First-principles data

With DFT (r2SCAN), we obtain for the V_Si⁰ defect (site 2 of 2) in trigonal SnSi2Ge3 in P3m1, no. 156 (cell size N_atoms = 24) a mean outward displacement of first-shell atoms from the defect site of -0.106 angstrom and a maximum displacement of a host atom from its unrelaxed position of 0.344 angstrom.

With BLYP, we obtain for the (110) surface plane of cubic MgLiBi in F-43m, no. 216 (4.6 Å thick film) (remark: doubtful: the cells may differ in a second way, such as a distortion that only some of them made, so their differences needn't come from the stated change) an electron affinity of 2.43 eV.

Calculations on a 2D sheet of 4H-CdI2 (1 monolayer) with HSE06@PBE yield an ionization energy of 6.85 eV.

Calculations on the (010) surface plane of monoclinic Li3Al2GaO6 in C2/m, no. 12 (12.8 Å thick film) with vdW-DF-C09 yield a calculated energy gap of 3.48 eV.

With LAK, we obtain for the (100) surface of Hg5Se4Te in I-4m2 (8.8 Å film) (remark: doubtful: it includes the strain energy of another functional's geometry) a surface energy of 0.15 J/m^2.

Calculations on the (11-20) surface of Ga2CO in R3m (6.6 Å film) with DFT (PBEsol) yield a surface energy of 1.28 J/m^2.

Calculations on a slab model of the (001) surface of SiO2 (with a thickness of about 9 Å) with HSE06@PBE yield a calculated smallest direct gap of 5.579 eV.

Calculations on a slab model of the (001) surface of ScSe (≈8 Å thick, Sc → In substitution at the outermost Sc sites) with DFT (PBE) yield an E_vac − E_F of 4.23 eV.

With PET-OMat-S (machine-learned potential), we obtain for the V_C⁰ defect (site 3 of 3) in tetragonal ordered Sn0.2Si0.8C in I-4m2, no. 119 (50-atom cell, chemical potentials of the pure elements) a formation energy of 1.19 eV.

With DFT (PBE), we obtain for monoclinic Ba3CdInSb4 in Cm, no. 8 a density of 5.691 g/cm^3, a mean NN distance of 3.183 angstrom, a lattice parameter along the a axis of 17.88 angstrom, a unit cell dimension b of 5.041 angstrom, a c-axis length of 7.839 angstrom and a cell angle beta (conventional cell) of 111.5 °.

Calculations on the (100) surface plane of tetragonal Pb4SnS4Se in I4mm, no. 107 (8.5 Å thick film) with DFT (PBEsol) yield an electron affinity of 3.48 eV.

With DFT (PBEsol), we obtain for the (11-20) surface of ZnTe in P6422 (7.8 Å film) a surface energy of 0.59 J/m^2. In experiments on ZnTe (F-43m), the surface energy is 0.56 J/m² ((110) face, fracture energy, fracture experiments).